compound	symmetry	method	result
AlZrRu2	P4/mmm, No. 123	r²SCAN	real part of the dielectric constant at a wavelength of 633 nm 13; ε2 at 633 nm 12
Mg2YCa	P4/mmm, No. 123	r²SCAN	per-atom electron population of the occupied Y(4d) states 2.6; mean energy of the filled yttrium 4d states measured from the Fermi level -0.96 eV